Simulation summary

Within r²SCAN shifted to the HSE06 gap + spin-orbit coupling, lead lanthanum bromide (PbLa₂Br₂) in No. 164 is found to have a calculated absorption onset relative to the band gap of 0.48 eV, a photon energy at which the direct absorption coefficient reaches 10 μm⁻¹ of 0.91 eV, a direct absorption coefficient at 589 nm of 25 per μm and an ideal solar cell efficiency for a 0.5 μm thick absorber with direct absorption only of 1.4 %.
InSiTe in No. 166 was studied in r²SCAN+rVV10 shifted to the HSE06 gap, where its calculated absorption onset relative to the band gap equals 1.13 eV, its photon energy at which the direct absorption coefficient reaches 10 μm⁻¹ equals 2.52 eV, its direct absorption coefficient at 589 nm equals 1.9 per μm and its ideal solar cell efficiency for a 0.5 μm thick absorber with direct absorption only equals 11.4 %.
Na3Sr3SbAs2 in P-62m was studied in r²SCAN+rVV10 shifted to the HSE06 gap, where its calculated absorption onset relative to the band gap equals 0.38 eV, its photon energy at which the direct absorption coefficient reaches 10 μm⁻¹ equals 2.45 eV, its direct absorption coefficient at 589 nm equals 3.8 per μm and its ideal solar cell efficiency for a 0.5 μm thick absorber with direct absorption only equals 23.3 %.
Within r²SCAN+U shifted to the HSE06 gap, calcium vanadium oxide (Ca₂V₃O₈) in No. 12 is found to have a calculated absorption onset relative to the band gap of 0.33 eV, a photon energy at which the direct absorption coefficient reaches 10 μm⁻¹ of 3.10 eV, a direct absorption coefficient at 589 nm of 0.00 per μm and an ideal solar cell efficiency for a 0.5 μm thick absorber with direct absorption only of 6.6 %.
lanthanum manganese titanium sulfide (La₂MnTiS₆) in No. 14 was studied in r²SCAN shifted to the HSE06 gap, where its calculated absorption onset relative to the band gap equals 0.16 eV, its photon energy at which the direct absorption coefficient reaches 10 μm⁻¹ equals 1.96 eV, its direct absorption coefficient at 589 nm equals 18 per μm and its ideal solar cell efficiency for a 0.5 μm thick absorber with direct absorption only equals 23.1 %.
CaCu3O(PO4)3 in P21/m was studied in r²SCAN shifted to the HSE06 gap, where its calculated absorption onset relative to the band gap equals 0.05 eV, its photon energy at which the direct absorption coefficient reaches 10 μm⁻¹ equals 1.31 eV, its direct absorption coefficient at 589 nm equals 34 per μm and its ideal solar cell efficiency for a 0.5 μm thick absorber with direct absorption only equals 28.4 %.
Within r²SCAN+rVV10 shifted to the HSE06 gap, NbRb₂Br₅Cl in No. 107 is found to have a calculated absorption onset relative to the band gap of 0.26 eV, a photon energy at which the direct absorption coefficient reaches 10 μm⁻¹ of 3.01 eV, a direct absorption coefficient at 589 nm of 0.084 per μm and an ideal solar cell efficiency for a 0.5 μm thick absorber with direct absorption only of 6.0 %.
LiVN2 in I-42d was studied in r²SCAN shifted to the HSE06 gap, where its calculated absorption onset relative to the band gap equals 0.42 eV, its photon energy at which the direct absorption coefficient reaches 10 μm⁻¹ equals 2.78 eV, its direct absorption coefficient at 589 nm equals 0.00 per μm and its ideal solar cell efficiency for a 0.5 μm thick absorber with direct absorption only equals 7.4 %.
cesium americium chloride (CsAmCl₃) in No. 127 was studied in r²SCAN+rVV10 shifted to the HSE06 gap, where its calculated absorption onset relative to the band gap equals 0.13 eV, its photon energy at which the direct absorption coefficient reaches 10 μm⁻¹ equals 2.94 eV, its direct absorption coefficient at 589 nm equals 0.00 per μm and its ideal solar cell efficiency for a 0.5 μm thick absorber with direct absorption only equals 16.2 %.
Within r²SCAN shifted to the HSE06 gap, gold chromium selenide (AuCrSe₄) in No. 10 is found to have a calculated absorption onset relative to the band gap of 0.81 eV, a photon energy at which the direct absorption coefficient reaches 10 μm⁻¹ of 1.91 eV, a direct absorption coefficient at 589 nm of 24 per μm and an ideal solar cell efficiency for a 0.5 μm thick absorber with direct absorption only of 9.3 %.
rubidium calcium lead bromide (Rb₃CaPb₂Br₉) in No. 164 was studied in r²SCAN shifted to the HSE06 gap + spin-orbit coupling, where its calculated absorption onset relative to the band gap equals 0.03 eV, its photon energy at which the direct absorption coefficient reaches 10 μm⁻¹ equals 3.14 eV, its direct absorption coefficient at 589 nm equals 0.00 per μm and its ideal solar cell efficiency for a 0.5 μm thick absorber with direct absorption only equals 8.8 %.
Within r²SCAN shifted to the HSE06 gap, sodium silver palladium fluoride (Na₂AgPdF₆) in No. 1 is found to have a calculated absorption onset relative to the band gap of 0.27 eV, a photon energy at which the direct absorption coefficient reaches 10 μm⁻¹ of 1.97 eV, a direct absorption coefficient at 589 nm of 16 per μm and an ideal solar cell efficiency for a 0.5 μm thick absorber with direct absorption only of 20.8 %.
Within r²SCAN shifted to the HSE06 gap, lithium manganese chromium sulfide (Li₃MnCr₂S₆) in No. 12 is found to have a calculated absorption onset relative to the band gap of 0.13 eV, a photon energy at which the direct absorption coefficient reaches 10 μm⁻¹ of 1.76 eV, a direct absorption coefficient at 589 nm of 7.0 per μm and an ideal solar cell efficiency for a 0.5 μm thick absorber with direct absorption only of 22.9 %.
lithium copper protactinium sulfide (LiCuPa₂S₅) in No. 36 was studied in r²SCAN shifted to the HSE06 gap, where its calculated absorption onset relative to the band gap equals 0.05 eV, its photon energy at which the direct absorption coefficient reaches 10 μm⁻¹ equals 1.01 eV, its direct absorption coefficient at 589 nm equals 24 per μm and its ideal solar cell efficiency for a 0.5 μm thick absorber with direct absorption only equals 20.5 %.
Within r²SCAN+U shifted to the HSE06 gap, Ba2CoTiO6 in C2/m is found to have a calculated absorption onset relative to the band gap of 0.05 eV, a photon energy at which the direct absorption coefficient reaches 10 μm⁻¹ of 2.41 eV, a direct absorption coefficient at 589 nm of 1.9 per μm and an ideal solar cell efficiency for a 0.5 μm thick absorber with direct absorption only of 20.6 %.
Within r²SCAN+rVV10 shifted to the HSE06 gap, C9H5N in P-1 is found to have a calculated absorption onset relative to the band gap of 0.15 eV, a photon energy at which the direct absorption coefficient reaches 10 μm⁻¹ of 3.99 eV, a direct absorption coefficient at 589 nm of 0.00 per μm and an ideal solar cell efficiency for a 0.5 μm thick absorber with direct absorption only of 0.1 %.